DFT results

K3BAs2 (No. 15), (110) surface, d_slab = 6.3 Å
functional: LDA
IP: 3.11 eV

MgBi2O6 (P42/mnm), (001) surface, 19.6 Å film
functional: MVS
IP: 6.98 eV

PtSSe (P-3m1), sheet, 3 layers
functional: r2SCAN+D3(BJ)
remark: doubtful
IP: 5.05 eV

IrAsTe, (010)-cut slab, with a thickness of about 12 Å
functional: optB86b-vdW
IP: 5.15 eV

HfO2 (Pmn21), (100) surface, 8.5 Å film
functional: HSE12s
IP: 6.38 eV

GaNbF6 (No. 225), (001) surface, d_slab = 13.4 Å
functional: HSE12
IP: 8.09 eV

CoLuO3 perovskite (No. 62), (100) surface, d_slab = 5.4 Å
functional: PBEsol
IP: 4.71 eV

CsAlSe2 (C2/c), (100) surface, 10.6 Å film
functional: LDA
IP: 4.86 eV

Sr2ZnNAs (P21/m), (010) surface, 6.0 Å film
functional: HSE06
IP: 3.85 eV

BiHgBaNa (No. 216), (110) surface, d_slab = 14.1 Å
functional: PBEsol+D3(BJ)
IP: 3.47 eV

PdRb2I6 (No. 225), (111) surface, d_slab = 12.8 Å
functional: LAK
IP: 5.74 eV

PbCsCl2Br (No. 127), (100) surface, d_slab = 7.7 Å
functional: HSE06
IP: 6.51 eV

NbAuS3 (No. 11), isolated sheet, 2 monolayers
functional: LDA
IP: 5.75 eV

NiS2, Pt_Ni in a sheet, 1 of 8 replaced
functional: HISS+SOC
IP: 6.79 eV

In2Ga2S3Se3 (C2), (100) surface, 9.5 Å film
functional: PBEsol
IP: 5.79 eV

ordered Rb0.8K0.2I (No. 139), (100) surface, d_slab = 10.2 Å
functional: PBEsol
IP: 5.33 eV

NaRbS (No. 129), (100) surface, d_slab = 9.3 Å
functional: SCAN
IP: 3.63 eV

GaAgP2S6 (No. 5), isolated sheet, layer number N = 1
functional: PBEsol+D3(BJ)
IP: 5.82 eV

LiNbO3-type SnMgO3, (11-20) surface, d_slab = 10.5 Å
functional: HSE06
IP: 7.83 eV

SrTa2O6, (010) film, about 8 Å thick (on the ordered crystal's own axes)
functional: LDA
IP: 6.82 eV

Al3Ga2As2Sb3 (No. 160), (11-20) surface, d_slab = 8.4 Å
functional: TASK
IP: 5.14 eV

Ba2Se3 (No. 2), (010) surface, d_slab = 4.9 Å
functional: optB88-vdW
IP: 4.23 eV

NiRuTi2Sb2 (No. 122), (110) surface, d_slab = 4.2 Å
functional: PBEsol
IP: 4.16 eV

LuLiSTe (No. 156), (11-20) surface, d_slab = 6.1 Å
functional: TASK
IP: 5.12 eV

In8Te5SeS2, isolated sheet
functional: GAM
remark: doubtful
IP: 5.60 eV

AgPS (No. 62), (100) surface, d_slab = 17.7 Å
functional: r2SCAN+rVV10
IP: 4.68 eV

GaIn4NAs4 (No. 82), (100) surface, d_slab = 18.2 Å
functional: r²SCAN
IP: 5.17 eV

InAs (No. 136), (001) surface, d_slab = 10.8 Å
functional: HSEsol
IP: 5.23 eV
expt.: InAs (F-43m): ionisation energy = 5.3 eV (photoemission threshold)

ordered Cs0.5Li0.5I (No. 129), (100) surface, d_slab = 11.0 Å
functional: PBEsol+SOC
IP: 5.58 eV

Zn2YbAs2 (No. 164), (11-20) surface, d_slab = 6.2 Å
functional: HSE06
IP: 4.30 eV

UNa2I6 (No. 148), isolated sheet, layer number N = 1
functional: rVV10
IP: 5.59 eV

CaOBr, Te substituting for Br in a sheet, 1 in 8
functional: HSE06
remark: doubtful
IP: 6.64 eV